| compound | case | functional | remark | isotropic ⁶⁹Ga hyperfine coupling [MHz] | principal ⁶⁹Ga hyperfine value (smallest in size) [MHz] | principal ⁶⁹Ga hyperfine value (middle in size) [MHz] | principal ⁶⁹Ga hyperfine value (largest in size) [MHz] |
|---|---|---|---|---|---|---|---|
| amorphous oxide of Ga and Zn in the atomic ratio 5:1 | Ga atom (neighbours O at 1.84, 1.87, 1.92, 1.97 and 2.06 Å; nearest metal Ga at 2.76 Å; 4.27 Å from the defect) at interstitial H (charge 0; as unbonded H; nearest metals Zn at 2.4 Å, Ga at 2.6 Å, Ga at 2.7 Å, Ga at 2.7 Å and Ga at 2.8 Å) | HSE06 on r2SCAN geometries | a learned potential made the glass; this method's Ga and In couplings were 30 to 70% too small in two measured radicals; the isotropic part lacks core polarization; this form is never the stable one in HSE06 | 21.6 | 19.9 | 19.9 | 25.0 |
| a-In–Ga–Zn–O with cation ratio In:Ga:Zn = 1:2:1 | Ga atom (neighbours O at 1.82, 1.87 and 1.89 Å; H at 1.58 Å; nearest metal Zn at 2.86 Å; 1.58 Å from the defect) at an O vacancy with one H 2.0 Å away (charge 0; as H on metal; the missing O was bonded to 2 Ga and 1 Zn; the metals nearest to the vacant site are Ga at 1.6 Å, Zn at 2.1 Å, Ga at 2.3 Å, Ga at 3.1 Å and Zn at 3.1 Å) | LAK on r2SCAN geometries | not checked against measurements; a learned potential made the glass; the isotropic part lacks core polarization; this form is never the stable one in HSE06 | 59.5 | 53.2 | 53.6 | 71.8 |
| a-In–Ga–Zn–O with cation ratio In:Ga:Zn = 1:4:1 | Ga atom (neighbours O at 1.84, 1.85 and 1.85 Å; nearest metal Ga at 3.06 Å; 1.69 Å from the defect) with the most spin in its sphere at an O vacancy with one H 4.3 Å away (charge 0; as H on metal; the missing O was bonded to 3 Ga; the metals nearest to the vacant site are Ga at 1.7 Å, Zn at 2.0 Å, In at 2.1 Å, Ga at 3.1 Å and Zn at 3.4 Å) | LAK on r2SCAN geometries | not checked against measurements; a learned potential made the glass; the isotropic part lacks core polarization; this form is never the stable one in HSE06 | 1846 | 1771 | 1774 | 1994 |
| low-density amorphous InGaZnO4 (5.53 g/cm³) | Ga atom (neighbours O at 1.83, 1.84, 1.86 and 1.91 Å; nearest metal In at 3.02 Å; 5.27 Å from the defect) at an O vacancy holding one H (charge 0; as H on metal; the missing O was bonded to 1 In and 2 Zn; nearest metals Zn at 1.5 Å, Zn at 2.2 Å, In at 2.3 Å, Ga at 3.0 Å and Zn at 3.4 Å) | LAK on r2SCAN geometries | not checked against measurements; a learned potential made the glass; it may ionize in a larger cell; the isotropic part lacks core polarization; this form is never the stable one in HSE06 | 45.5 | 43.2 | 43.3 | 50.0 |